vdW-DF-C09 predicts that rhombohedral Ni6CoPd [R-3m, No. 166] (at 10 GPa) has an electronic density of states near the Fermi level (within about 0.2 eV) of 1.570 states/eV per atom, a near-E_F spin polarization of -61.76 % and a max. atomic spin moment m_s of 1.808 Bohr magnetons.